formula, case, theory, remark, isotropic hyperfine coupling to arsenic-75 [MHz], ⁷⁵As anisotropic hyperfine constant b (A∥ = a + 2b) [MHz]
cubic gallium(III) arsenide, "defect pair of a Ga vacancy and O incorporated on the As sublattice (V_Ga–O_As), charge -1, spin 1/2, about Cs symmetry, nucleus: As with 4 Ga at 2.45 to 2.47 Å, 4.16 Å from the atom with the most spin, mean of 2 alike, the lower in isotropic coupling's size of 2 such", HSE06 hybrid DFT, the isotropic part lacks core polarization; in a test radical the isotropic part was over 25% off the all-electron value, 6.57, 8.48